According to PBEsol ΔSCF on r2SCAN geometries, the Va$_{Al}$-Va$_{N}$ associate in aluminium nitride (charge -2, atom: Al with 4 N at 1.78 to 1.92 Å, 3.1 Å from the defect) (remark: such values missed their lab check, which had only other elements) has an Al 2p core-electron binding energy shift (ΔCEBE) relative to the pristine lattice of -1.34 eV.

At the PBEsol ΔSCF on r2SCAN geometries level, Be on Al's site in α-Al2O3 (R-3c) (charge -1, atom: Al with 6 O at 1.87 to 1.95 Å, 3.1 Å from the defect) (remark: such values missed their lab check, which had only other elements) shows an Al 2p core-electron binding energy shift (ΔCEBE) relative to the pristine lattice of -0.92 eV.